HSE06 ΔSCF on r2SCAN geometries run on amorphous In-Ga-Zn-O (In:Ga:Zn = 1:2:1), random atom, no defects (remark: not checked against measurements; a learned potential made the glass) finished: site-averaged Zn 2p CLS (16 sites, site BE minus mean Zn BE in the defect-free film) = -0.03 eV, Zn 2p BE shift vs. the defect-free film's Zn mean (lowest of 16 sites) = -0.46 eV, Zn 2p core-level binding energy shift relative to the Zn average in the defect-free film (maximum over 16 sites) = 0.64 eV, 1σ spread of the Zn 2p core-level binding-energy shift over 16 sites = 0.29 eV, average Zn 2p binding energy shift of the 12 Zn atoms coordinated by 4 O, with respect to the Zn average in the defect-free film = 0.02 eV, average Zn 2p binding energy shift of the 3 Zn atoms coordinated by 5 O, with respect to the Zn average in the defect-free film = -0.26 eV
HSE06 ΔSCF on r2SCAN geometries run on In-Zn-O in the amorphous phase (In:Zn at. ratio 1:2), Zn atom (neighbours O at 2.00, 2.02 and 2.06 Å; H at 1.61 Å; nearest metal Zn at 3.07 Å; 1.61 Å from the defect) at an O vacancy with one H 2.4 Å away (charge -1; as H on metal; the missing O was bonded to 2 In and 2 Zn; the metals nearest to the vacant site are In at 1.8 Å, Zn at 2.2 Å, In at 2.4 Å, Zn at 2.4 Å and Zn at 3.5 Å) (remark: not checked against measurements; a learned potential made the glass; it may ionize in a larger cell; metals trap two of the electrons, and in HSE06 such forms are almost never as stable as charge +1; without the cell's charged background, about 0.2 eV higher per unit of positive charge) finished: ΔE_B(Zn 2p) with respect to the pristine-film Zn average = 0.09 eV
LAK ΔSCF on r2SCAN geometries run on Ga-Zn-O in the amorphous phase (Ga:Zn at. ratio 1:1), Zn atom (neighbours O at 1.91, 1.94, 1.98 and 2.14 Å; nearest metal Ga at 2.76 Å; 2.2 Å from the defect) at interstitial H (charge +1; as a hydroxyl; nearest metals Zn at 2.2 Å, Zn at 2.5 Å, Ga at 2.7 Å, Zn at 2.7 Å and Ga at 2.8 Å) (remark: not checked against measurements; a learned potential made the glass; includes a lasting rearrangement of the glass; without the cell's charged background, about 0.2 eV higher per unit of positive charge) finished: ΔE_B(Zn 2p) with respect to the pristine-film Zn average = 0.25 eV
LAK ΔSCF on r2SCAN geometries run on amorphous In-Ga-Zn-O (In:Ga:Zn = 3:1:1), Zn atom (neighbours O at 1.93, 2.02 and 2.06 Å; H at 1.63 Å; nearest metal Zn at 3.20 Å; 1.63 Å from the defect) at an O vacancy holding one H (charge -1; as H on metal; the missing O was bonded to 2 In and 2 Zn; nearest metals Zn at 1.7 Å, In at 1.9 Å, Zn at 2.2 Å, In at 2.4 Å and Zn at 3.3 Å) (remark: not checked against measurements; a learned potential made the glass; it may ionize in a larger cell; metals trap two of the electrons, and in HSE06 such forms are almost never as stable as charge +1; without the cell's charged background, about 0.2 eV higher per unit of positive charge) finished: ΔE_B(Zn 2p) with respect to the pristine-film Zn average = 0.14 eV
r2SCAN ΔSCF run on cubic ZnSe, Li_{Zn} defect, charge -1, atom: Zn with 4 Se at 2.41 to 2.47 Å, 4.0 Å from the defect (remark: such values missed their lab check, which had only other elements) finished: Zn 2p core-level shift (CLS) referenced to the ideal bulk crystal = -0.38 eV, initial-state component of the zinc 2p XPS chemical shift, referenced to the defect-free host = -0.39 eV, core-hole screening component of the zinc 2p XPS chemical shift vs. the defect-free crystal = 0.01 eV
r2SCAN ΔSCF run on Ga-Zn-O in the amorphous phase (Ga:Zn at. ratio 1:2), Zn atom (with a share of the trapped electrons; neighbours O at 1.91, 2.05 and 2.31 Å; nearest metal Zn at 2.34 Å; 4.9 Å from the defect) at interstitial H (charge -1; as a hydroxyl; nearest metals Zn at 2.4 Å, Zn at 2.4 Å, Zn at 2.4 Å, Zn at 2.7 Å and Ga at 2.9 Å) (remark: not checked against measurements; a learned potential made the glass; it may ionize in a larger cell; metals trap two of the electrons, and in HSE06 such forms are almost never as stable as charge +1; includes a lasting rearrangement of the glass; without the cell's charged background, about 0.2 eV higher per unit of positive charge) finished: ΔE_B(Zn 2p) with respect to the pristine-film Zn average = -0.41 eV
HSE06 ΔSCF on r2SCAN geometries run on amorphous In-Ga-Zn-O (In:Ga:Zn = 1:3:6), Zn atom (neighbours O at 1.89, 1.95 and 2.02 Å; H at 1.71 Å; nearest metal Zn at 2.86 Å; 1.71 Å from the defect) at interstitial H (charge -1; as H on metal; nearest metals Zn at 1.7 Å, Zn at 1.8 Å, Zn at 1.9 Å, Zn at 2.4 Å and Ga at 3.1 Å) (remark: not checked against measurements; a learned potential made the glass; usually not the lowest form at this charge; includes a lasting rearrangement of the glass; without the cell's charged background, about 0.2 eV higher per unit of positive charge) finished: ΔE_B(Zn 2p) with respect to the pristine-film Zn average = 0.25 eV